Computed values

Task: estimate the harmonic transition-state theory on r2SCAN+rVV10//rev-vdW-DF2 result for splitting of chemisorbed SiH3I into adsorbed SiH3 and an iodine adatom on Si-terminated C54-type TiSi2(111) (remark: the same calculation in rev-vdW-DF2 missed its lab check on barriers; it probably has a faster way to split).
Answer: log10 of the backward rate constant in s⁻¹ (300 °C, per site at unit coverages) 3.9 and log10 of the reaction probability per collision from the gas (300 °C) -3.0

Task: estimate the harmonic transition-state theory on r2SCAN+rVV10//rev-vdW-DF2 result for the step HI* + F* → HF* + I* on the (111) facet of Rh (remark: the same calculation in rev-vdW-DF2 missed its lab check on barriers; no saddle, as the path falls straight to the products; the slab's lower magnetic state isn't used).
Answer: log10 of the backward rate constant in s⁻¹ (300 °C, per site at unit coverages) -2.6

Task: estimate the harmonic transition-state theory on r2SCAN+rVV10//rev-vdW-DF2 result for the reaction of adsorbed TiH(CH3)Cl2 with adsorbed H to give adsorbed Ti(CH3)Cl2 and adsorbed H2 on Al-terminated γ-TiAl(110) (remark: the same calculation in rev-vdW-DF2 missed its lab check on barriers; the energy of spin polarization is rev-vdW-DF2's; the saddle is only one stage's, and another may be higher; DFT didn't follow the whole path; the slab's lower magnetic state isn't used).
Answer: log10 of the backward rate constant in s⁻¹ (300 °C, per site at unit coverages) 6.7

Q: What does harmonic transition-state theory on rev-vdW-DF2 give for the reaction Ru(tmm)(CO)3* → Ru(CH2C(CH)CH2)(CO)3* + H* on Ru(0001) (tmm: trimethylenemethane) (remark: this method missed its lab check on barriers; a ligand is bound by another atom than usual)?
A: The log10 of the backward rate constant in s⁻¹ (300 °C, per site at unit coverages) is 1.8.